DFT results

We ran ωB97X-D3(BJ) on the reactant complex of the gas-phase abstraction Ir(MeCp)(chd) + O → Ir(cyclo[CH2CHCHCHCHCH])(MeCp) + OH (triplet; chd: 1,3-cyclohexadiene) and found that its entropy at 298 K and 1 bar relative to the separated reactants is -110.7 J/(mol K), its Ir-O distance (additional bond between the two reactants) is 1.79 Å, its Ir-O Mayer bond order (additional bond between the two reactants) is 1.54, its total Hirshfeld charge on the first reactant's atoms is 0.27 e and its net spin population on the first reactant's atoms is 1.07.
When the post-reaction complex of the gas-phase protolysis Si(OCH3)4 + N2H4 → Si(NHNH2)(OCH3)3 + CH3OH (spin singlet) is calculated with ωB97X-D3(BJ), the entropy at 298 K and 1 bar relative to the separated reactants is -139.5 J/(mol K) and the total Hirshfeld charge on the first reactant's atoms is -0.02 e.
When the entrance-channel complex of the gas-phase Ti(CH3O)Br3 + CH3OH → Ti(CH3O)2Br2 + HBr protolysis (spin singlet) is calculated with ωB97X-D3(BJ), the entropy at 298 K and 1 bar relative to the separated reactants is -163.0 J/(mol K) and the total Hirshfeld charge on the first reactant's atoms is -0.20 e.
We ran ωB97X-D3(BJ) on the precursor complex in the gas-phase ligand metathesis of MoBr4 with SiH2Cl2 giving MoHBr3 and SiHBrCl2 (in the S = 1 spin state) and found that its entropy at 298 K and 1 bar relative to the separated reactants is -149.2 J/(mol K), its Mo-Cl distance (additional bond between the two reactants) is 2.72 Å, its Mo-Cl Mayer bond order (additional bond between the two reactants) is 0.33, its total Hirshfeld charge on the first reactant's atoms is -0.12 e and its net spin population on the first reactant's atoms is 1.98.
We ran ωB97X-D3(BJ) on the gas-phase Sc(N(CH3)2)3···H reactant complex of the abstraction giving Sc(CH3NCH2)(N(CH3)2)2 + H2 (spin multiplicity 2) and found that its entropy at 298 K and 1 bar relative to the separated reactants is -95.4 J/(mol K), its Sc-H distance (additional bond between the two reactants) is 1.88 Å, its Sc-H Mayer bond order (additional bond between the two reactants) is 0.97, its total Hirshfeld charge on the first reactant's atoms is 0.27 e and its net spin population on the first reactant's atoms is 1.00.
When the reactant complex of the gas-phase ligand exchange Ni(CH2CHCH2)Cp + Al(C2H5)3 → Ni(C2H5)Cp + Al(CH2CHCH2)(C2H5)2 (spin singlet) is calculated with ωB97X-D3(BJ), the entropy at 298 K and 1 bar relative to the separated reactants is -202.9 J/(mol K), the C-Al distance (additional bond between the two reactants) is 2.82 Å, the C-Al Mayer bond order (additional bond between the two reactants) is 0.12 and the total Hirshfeld charge on the first reactant's atoms is 0.21 e.
When the reactant complex of the gas-phase protolysis NiH(tmeda)Cl + H2 → NiH2(tmeda) + HCl (triplet; tmeda: tetramethylethylenediamine) is calculated with ωB97X-D3(BJ) (remark: a ground state's spin is unsure), the entropy at 298 K and 1 bar relative to the separated reactants is -83.9 J/(mol K).
When the entrance-channel complex of the gas-phase W(NH2)F5 + NH3 → W(NH2)2F4 + HF protolysis (spin singlet) is calculated with ωB97X-D3(BJ), the entropy at 298 K and 1 bar relative to the separated reactants is -154.0 J/(mol K) and the total Hirshfeld charge on the first reactant's atoms is -0.28 e.
We ran ωB97X-D3(BJ) on the reactant complex of the gas-phase oxidative addition Rh(C2H4)Cp + HBr → RhH(C2H4)CpBr (spin singlet) and found that its entropy at 298 K and 1 bar relative to the separated reactants is -133.6 J/(mol K) and its total Hirshfeld charge on the first reactant's atoms is -0.17 e.
We ran ωB97X-D3(BJ) on the product complex of the gas-phase ligand exchange Sc(N(CH3)2)3 + AlCl3 → Sc(N(CH3)2)2Cl + Al(N(CH3)2)Cl2 (spin singlet) and found that its entropy at 298 K and 1 bar relative to the separated reactants is -201.1 J/(mol K), its N-Al distance (additional bond between the two reactants) is 1.91 Å, its N-Al Mayer bond order (additional bond between the two reactants) is 0.71 and its total Hirshfeld charge on the first reactant's atoms is 0.33 e.
When an intermediate minimum on the potential energy surface for the gas-phase ligand exchange Pt(CH2CHCH2)2 + GeH4 → PtH(CH2CHCH2) + GeH3CH2CHCH2 (singlet state, reacting bonds present: old Pt–C and new Pt–H only) is calculated with ωB97X-D3(BJ), the entropy at 298 K and 1 bar relative to the separated reactants is -130.1 J/(mol K), the Pt-Ge distance (additional bond between the two reactants) is 2.41 Å, the Pt-Ge Mayer bond order (additional bond between the two reactants) is 0.82 and the total Hirshfeld charge on the first reactant's atoms is 0.19 e.
We ran ωB97X-D3(BJ) on the reactant complex of the gas-phase abstraction Nb((CH3)3CN)(N(CH3)2)3 + OH → Nb((CH3)3CN)(CH3NCH2)(N(CH3)2)2 + H2O (doublet) and found that its entropy at 298 K and 1 bar relative to the separated reactants is -132.9 J/(mol K), its Nb-O distance (additional bond between the two reactants) is 1.99 Å, its Nb-O Mayer bond order (additional bond between the two reactants) is 0.92, its total Hirshfeld charge on the first reactant's atoms is 0.27 e and its net spin population on the first reactant's atoms is 1.00.
When the precursor complex in the gas-phase ligand metathesis of NbH2F3 with BH3 giving NbH3F2 and BH2F (spin singlet) is calculated with ωB97X-D3(BJ), the entropy at 298 K and 1 bar relative to the separated reactants is -158.4 J/(mol K), the Nb-B distance (additional bond between the two reactants) is 2.23 Å, the Nb-B Mayer bond order (additional bond between the two reactants) is 0.65, the Nb-H distance (additional bond between the two reactants) is 2.02 Å, the Nb-H Mayer bond order (additional bond between the two reactants) is 0.27 and the H-B distance (additional bond between the two reactants) is 1.26 Å.
When the product complex of the gas-phase silylation Co(tmeda)Cl2 + SiH2Cl2 → Co(SiHCl2)(tmeda)Cl + HCl (quartet; tmeda: tetramethylethylenediamine) is calculated with ωB97X-D3(BJ), the entropy at 298 K and 1 bar relative to the separated reactants is -158.9 J/(mol K), the total Hirshfeld charge on the first reactant's atoms is 0.20 e and the net spin population on the first reactant's atoms is 2.88.
When an intermediate of the gas-phase ligand exchange Ir(EtCp)(CO)2 + AlCl3 → IrCl(CO)2 + Al(EtCp)Cl2 (singlet spin state, old bonds retained alongside the new) is calculated with ωB97X-D3(BJ), the entropy at 298 K and 1 bar relative to the separated reactants is -179.0 J/(mol K) and the total Hirshfeld charge on the first reactant's atoms is 0.18 e.
When the reactant complex of the gas-phase silylation Ru(Me-amd)2(CO)2 + SiH2Cl2 → Ru(Me-amd)(SiHCl2)(CO)2 + HMe-amd (singlet; HMe-amd: N,N'-dimethylacetamidine, Me-amd: N,N'-dimethylacetamidinate) is calculated with ωB97X-D3(BJ), the entropy at 298 K and 1 bar relative to the separated reactants is -196.7 J/(mol K), the N-Si distance (additional bond between the two reactants) is 2.25 Å, the N-Si Mayer bond order (additional bond between the two reactants) is 0.35 and the total Hirshfeld charge on the first reactant's atoms is 0.25 e.
When the entrance-channel complex of the gas-phase MoOCl3 + N2H4 → MoO(NH2NH)Cl2 + HCl protolysis (spin multiplicity 2) is calculated with ωB97X-D3(BJ), the entropy at 298 K and 1 bar relative to the separated reactants is -183.2 J/(mol K), the total Hirshfeld charge on the first reactant's atoms is -0.27 e and the net spin population on the first reactant's atoms is 0.99.
When the entrance-channel complex of the gas-phase Mo(OH)2F4 + H2O → Mo(OH)3F3 + HF protolysis (spin singlet) is calculated with ωB97X-D3(BJ), the entropy at 298 K and 1 bar relative to the separated reactants is -129.7 J/(mol K), the H-O distance (additional bond between the two reactants) is 1.56 Å, the H-O Mayer bond order (additional bond between the two reactants) is 0.20 and the total Hirshfeld charge on the first reactant's atoms is -0.15 e.
We ran ωB97X-D3(BJ) on the product complex of the gas-phase abstraction RhF6 + GeH3 → RhF5 + GeH3F (triplet) and found that its entropy at 298 K and 1 bar relative to the separated reactants is -133.5 J/(mol K), its total Hirshfeld charge on the first reactant's atoms is -0.38 e and its net spin population on the first reactant's atoms is 2.00.
When the product complex of the gas-phase abstraction Ti(CH3CH(CH3)O)4 + OH → Ti(CH3CH(CH3)O)3(CH3C(CH3)O) + H2O (spin multiplicity 2) is calculated with ωB97X-D3(BJ), the entropy at 298 K and 1 bar relative to the separated reactants is -127.3 J/(mol K), the Ti-O distance (additional bond between the two reactants) is 2.44 Å, the Ti-O Mayer bond order (additional bond between the two reactants) is 0.32, the total Hirshfeld charge on the first reactant's atoms is 0.06 e and the net spin population on the first reactant's atoms is 0.98.
We ran ωB97X-D3(BJ) on the product complex of the gas-phase ligand exchange Al(C2H5)F2 + Zn(C2H5)2 → Al(C2H5)2F + Zn(C2H5)F (singlet) and found that its entropy at 298 K and 1 bar relative to the separated reactants is -177.4 J/(mol K), its F-Zn distance (additional bond between the two reactants) is 1.99 Å, its F-Zn Mayer bond order (additional bond between the two reactants) is 0.36 and its total Hirshfeld charge on the first reactant's atoms is -0.20 e.
We ran ωB97X-D3(BJ) on the product complex of the gas-phase ligand exchange MoO2(acac)2 + BH3 → MoH(O)2(acac) + BH2OC(CH3)(CHC(CH3)(O)) (singlet; acac: acetylacetonate) and found that its entropy at 298 K and 1 bar relative to the separated reactants is -140.1 J/(mol K), its Mo-H distance (additional bond between the two reactants) is 2.30 Å, its Mo-H Mayer bond order (additional bond between the two reactants) is 0.14 and its total Hirshfeld charge on the first reactant's atoms is 0.22 e.
We ran ωB97X-D3(BJ) on the reactant complex of the gas-phase ligand exchange Cu(hfac)(cod) + AlH3 → CuH(cod) + AlH2(hfac) (singlet; cod: 1,5-cyclooctadiene, hfac: hexafluoroacetylacetonate) and found that its entropy at 298 K and 1 bar relative to the separated reactants is -155.7 J/(mol K), its Cu-Al distance (additional bond between the two reactants) is 2.79 Å, its Cu-Al Mayer bond order (additional bond between the two reactants) is 0.25, its C-Al distance (additional bond between the two reactants) is 2.17 Å, its C-Al Mayer bond order (additional bond between the two reactants) is 0.51 and its total Hirshfeld charge on the first reactant's atoms is 0.25 e.
When the reactant complex of the gas-phase reaction HfCp2Cl2 + Si(NH2)4 → Hf(NH2)CpCl2 + Si(NH2)3(cyclo[CHCHCHCHCH]) (singlet; second reactant: a molecular model of an amino group; surface modeled: silicon nitride) is calculated with ωB97X-D3(BJ), the entropy at 298 K and 1 bar relative to the separated reactants is -183.1 J/(mol K) and the total Hirshfeld charge on the first reactant's atoms is -0.12 e.
We ran ωB97X-D3(BJ) on an intermediate of the gas-phase silylation Mo(N(CH3)2)4 + SiH2Cl2 → Mo(N(CH3)2)3(SiHCl2) + HN(CH3)2 (singlet electronic state, Mo still bonded to N and H newly bonded to N, no other reacting bonds present) and found that its entropy at 298 K and 1 bar relative to the separated reactants is -163.9 J/(mol K), its Mo-Cl distance (additional bond between the two reactants) is 2.71 Å, its Mo-Cl Mayer bond order (additional bond between the two reactants) is 0.47 and its total Hirshfeld charge on the first reactant's atoms is 0.40 e.
When an intermediate of the gas-phase abstraction WO2Cl2 + GeH3 → WO2Cl + GeH3Cl (doublet, with both the old and the new bonds, off the path) is calculated with ωB97X-D3(BJ), the entropy at 298 K and 1 bar relative to the separated reactants is -139.2 J/(mol K), the total Hirshfeld charge on the first reactant's atoms is -0.29 e and the net spin population on the first reactant's atoms is 0.96.
We ran ωB97X-D3(BJ) (ωB97X-V for some structures) on the MoO2(C2H5)2···Zn(C2H5)Br product complex formed by gas-phase ligand exchange between MoO2(C2H5)Br and Zn(C2H5)2 (spin singlet) and found that its entropy at 298 K and 1 bar relative to the separated reactants is -197.2 J/(mol K).
We ran ωB97X-D3(BJ) on the RuOClF3···TiCl3F product complex formed by gas-phase ligand exchange between RuOF4 and TiCl4 (spin singlet) and found that its entropy at 298 K and 1 bar relative to the separated reactants is -162.0 J/(mol K), its Ru-Cl distance (additional bond between the two reactants) is 2.39 Å, its Ru-Cl Mayer bond order (additional bond between the two reactants) is 0.76, its F-Ti distance (additional bond between the two reactants) is 1.98 Å, its F-Ti Mayer bond order (additional bond between the two reactants) is 0.43 and its O-Cl distance (additional bond between the two reactants) is 3.85 Å.
When the reactant complex of the gas-phase protolysis WCl4F + HF → WCl3F2 + HCl (doublet) is calculated with ωB97X-D3(BJ), the entropy at 298 K and 1 bar relative to the separated reactants is -123.3 J/(mol K), the total Hirshfeld charge on the first reactant's atoms is -0.14 e and the net spin population on the first reactant's atoms is 0.99.
We ran ωB97X-D3(BJ) on the reactant complex of the gas-phase oxidative addition Rh(EtCp) + SiHCl3 → RhH(SiCl3)(EtCp) (in the S = 1 spin state) and found that its entropy at 298 K and 1 bar relative to the separated reactants is -172.3 J/(mol K), its Rh-Cl distance (shorter additional bond between the two reactants) is 2.50 Å, its Rh-Cl Mayer bond order (shorter additional bond between the two reactants) is 0.39, its Rh-Cl distance (longer additional bond between the two reactants) is 2.65 Å, its Rh-Cl Mayer bond order (longer additional bond between the two reactants) is 0.29 and its total Hirshfeld charge on the first reactant's atoms is 0.09 e.
When the HfH4···SiH3F product complex formed by gas-phase ligand exchange between HfH3F and SiH4 (spin singlet) is calculated with ωB97X-D3(BJ), the entropy at 298 K and 1 bar relative to the separated reactants is -138.7 J/(mol K), the Hf-Si distance (additional bond between the two reactants) is 2.64 Å, the Hf-Si Mayer bond order (additional bond between the two reactants) is 0.58, the Hf-H distance (additional bond between the two reactants) is 2.13 Å, the Hf-H Mayer bond order (additional bond between the two reactants) is 0.26 and the H-Si distance (additional bond between the two reactants) is 1.72 Å.
We ran ωB97X-D3(BJ) on the product complex of the gas-phase protolysis NiCp(NO) + HI → NiI(NO) + CpH (spin singlet) (remark: spin-contaminated) and found that its entropy at 298 K and 1 bar relative to the separated reactants is -104.9 J/(mol K), its total Hirshfeld charge on the first reactant's atoms is 0.27 e and its magnitude of the net spin population on the first reactant's atoms is 0.04.